Simulation summary

Within r2SCAN+SOC, holes in KH in Fm-3m is found to have a Seebeck coefficient (1e+18 cm⁻³ doping, 900 K) of 890 uV/K, a Seebeck coefficient (1e+19 cm⁻³ doping, 900 K) of 692 uV/K, a Seebeck coefficient (1e+20 cm⁻³ doping, 900 K) of 493 uV/K and a Seebeck coefficient (1e+21 cm⁻³ doping, 900 K) of 296 uV/K.

Within HSE06+SOC, electrons in the conduction band of Y3In3HfSe8 in R-3m is found to have a Seebeck coefficient (1e+18 cm⁻³ doping, 900 K) of -16 uV/K, a Seebeck coefficient (1e+19 cm⁻³ doping, 900 K) of -380 uV/K, a Seebeck coefficient (1e+20 cm⁻³ doping, 900 K) of -216 uV/K and a Seebeck coefficient (1e+21 cm⁻³ doping, 900 K) of -79 uV/K.

Holes in Al2WO6 in P-31m was studied in r2SCAN+SOC, where its Seebeck coefficient (1e+18 cm⁻³ doping, 900 K) equals 750 uV/K, its Seebeck coefficient (1e+19 cm⁻³ doping, 900 K) equals 553 uV/K, its Seebeck coefficient (1e+20 cm⁻³ doping, 900 K) equals 359 uV/K and its Seebeck coefficient (1e+21 cm⁻³ doping, 900 K) equals 191 uV/K.

Holes in CuTaO3 in C2/m was studied in r2SCAN+SOC (remark: The undoped crystal's own electrons and holes change the coefficient by 10 μV/K or more up to 10¹⁸ per cm³ at 900 K, and the second set's often at heavier doping and lower temperature too. Those values hang on the gap, and on giving electrons and holes the same relaxation time. r2SCAN usually makes a gap too narrow. HSE06 gives these bands a gap of 2.84 eV; The holes are so heavy that they may hop rather than move in bands, which the calculation assumes), where its Seebeck coefficient (1e+18 cm⁻³ doping, 900 K) equals 830 uV/K, its Seebeck coefficient (1e+19 cm⁻³ doping, 900 K) equals 651 uV/K, its Seebeck coefficient (1e+20 cm⁻³ doping, 900 K) equals 452 uV/K and its Seebeck coefficient (1e+21 cm⁻³ doping, 900 K) equals 251 uV/K.

Valence-band holes in Zn2Pt3O8 in C2/m was studied in r2SCAN+SOC, where its Seebeck coefficient (1e+18 cm⁻³ doping, 900 K) equals 780 uV/K, its Seebeck coefficient (1e+19 cm⁻³ doping, 900 K) equals 589 uV/K, its Seebeck coefficient (1e+20 cm⁻³ doping, 900 K) equals 392 uV/K and its Seebeck coefficient (1e+21 cm⁻³ doping, 900 K) equals 203 uV/K.

Within r2SCAN+SOC, holes in Tl2HgSnTe4 in I-42m (remark: The undoped crystal's own electrons and holes change the coefficient by 10 μV/K or more up to 10¹⁸ per cm³ at 300 K, up to 10¹⁹ at 600 K and up to 10²⁰ at 900 K, and the second set's often at heavier doping and lower temperature too. Those values, of which some even have their sign reversed, hang on the gap, and on giving electrons and holes the same relaxation time. r2SCAN usually makes a gap too narrow. HSE06 gives these bands a gap of 0.38 eV) is found to have a Seebeck coefficient (1e+18 cm⁻³ doping, 900 K) of -138 uV/K, a Seebeck coefficient (1e+19 cm⁻³ doping, 900 K) of -83 uV/K, a Seebeck coefficient (1e+20 cm⁻³ doping, 900 K) of 149 uV/K and a Seebeck coefficient (1e+21 cm⁻³ doping, 900 K) of 94 uV/K.

Electrons in the conduction band of hexagonal perovskite Ba3MgSb2O9 was studied in r2SCAN+SOC, where its Seebeck coefficient (1e+18 cm⁻³ doping, 900 K) equals -526 uV/K, its Seebeck coefficient (1e+19 cm⁻³ doping, 900 K) equals -329 uV/K and its Seebeck coefficient (1e+20 cm⁻³ doping, 900 K) equals -148 uV/K.

Holes in NdNbO4 in C2/c was studied in r2SCAN+SOC, where its Seebeck coefficient (1e+18 cm⁻³ doping, 900 K) equals 820 uV/K, its Seebeck coefficient (1e+19 cm⁻³ doping, 900 K) equals 622 uV/K, its Seebeck coefficient (1e+20 cm⁻³ doping, 900 K) equals 424 uV/K and its Seebeck coefficient (1e+21 cm⁻³ doping, 900 K) equals 232 uV/K.

Valence-band holes in Sr6TiO8 in Fm-3m was studied in r2SCAN+SOC, where its Seebeck coefficient (1e+18 cm⁻³ doping, 900 K) equals 846 uV/K, its Seebeck coefficient (1e+19 cm⁻³ doping, 900 K) equals 648 uV/K, its Seebeck coefficient (1e+20 cm⁻³ doping, 900 K) equals 450 uV/K and its Seebeck coefficient (1e+21 cm⁻³ doping, 900 K) equals 253 uV/K.

Within HSE06+SOC, electrons in the conduction band of NaInCr2O8·2H2O in C2/m is found to have a Seebeck coefficient (1e+18 cm⁻³ doping, 900 K) of -824 uV/K, a Seebeck coefficient (1e+19 cm⁻³ doping, 900 K) of -626 uV/K, a Seebeck coefficient (1e+20 cm⁻³ doping, 900 K) of -427 uV/K and a Seebeck coefficient (1e+21 cm⁻³ doping, 900 K) of -227 uV/K.

Holes in LaF3 in P63cm was studied in r2SCAN+SOC, where its Seebeck coefficient (1e+18 cm⁻³ doping, 900 K) equals 824 uV/K, its Seebeck coefficient (1e+19 cm⁻³ doping, 900 K) equals 626 uV/K, its Seebeck coefficient (1e+20 cm⁻³ doping, 900 K) equals 429 uV/K and its Seebeck coefficient (1e+21 cm⁻³ doping, 900 K) equals 236 uV/K.

Electrons in the conduction band of CaZn3O4 in Amm2 was studied in r2SCAN+SOC, where its Seebeck coefficient (1e+18 cm⁻³ doping, 900 K) equals -467 uV/K, its Seebeck coefficient (1e+19 cm⁻³ doping, 900 K) equals -273 uV/K and its Seebeck coefficient (1e+20 cm⁻³ doping, 900 K) equals -109 uV/K.

Within r2SCAN+SOC, electrons in the conduction band of Ge(SeO3)2 in P2_1/c is found to have a Seebeck coefficient (1e+18 cm⁻³ doping, 900 K) of -654 uV/K, a Seebeck coefficient (1e+19 cm⁻³ doping, 900 K) of -456 uV/K, a Seebeck coefficient (1e+20 cm⁻³ doping, 900 K) of -264 uV/K and a Seebeck coefficient (1e+21 cm⁻³ doping, 900 K) of -112 uV/K.

Within HSE06+SOC, valence-band holes in GaSiS3 in P-31m is found to have a Seebeck coefficient (1e+18 cm⁻³ doping, 900 K) of 760 uV/K, a Seebeck coefficient (1e+19 cm⁻³ doping, 900 K) of 561 uV/K, a Seebeck coefficient (1e+20 cm⁻³ doping, 900 K) of 362 uV/K and a Seebeck coefficient (1e+21 cm⁻³ doping, 900 K) of 162 uV/K.

Electrons in the conduction band of Al2Se3 in Cc was studied in HSE06+SOC, where its Seebeck coefficient (1e+18 cm⁻³ doping, 900 K) equals -570 uV/K, its Seebeck coefficient (1e+19 cm⁻³ doping, 900 K) equals -380 uV/K, its Seebeck coefficient (1e+20 cm⁻³ doping, 900 K) equals -233 uV/K and its Seebeck coefficient (1e+21 cm⁻³ doping, 900 K) equals -112 uV/K.

Electrons in SrAu2GeSe4 in I222 was studied in r2SCAN+SOC (remark: The undoped crystal's own electrons and holes change the coefficient by 10 μV/K or more up to 10¹⁸ per cm³ at 900 K, and the second set's often at heavier doping and lower temperature too. Those values hang on the gap, and on giving electrons and holes the same relaxation time. r2SCAN usually makes a gap too narrow. HSE06 gives these bands a gap of 1.11 eV), where its Seebeck coefficient (1e+18 cm⁻³ doping, 900 K) equals -311 uV/K, its Seebeck coefficient (1e+19 cm⁻³ doping, 900 K) equals -392 uV/K, its Seebeck coefficient (1e+20 cm⁻³ doping, 900 K) equals -216 uV/K and its Seebeck coefficient (1e+21 cm⁻³ doping, 900 K) equals -93 uV/K.